Simulation summary

Compound; Functional; Mass per unit volume [g/cm³]; Signed distance to the hull of all other phases (positive above) [meV atom⁻¹]; Cohesive energy of the solid [eV per atom]; DOS at EF [per eV per atom]
antiperovskite PbBa3N; DFT (PBE); 6.06; 35; 3.27; 1.32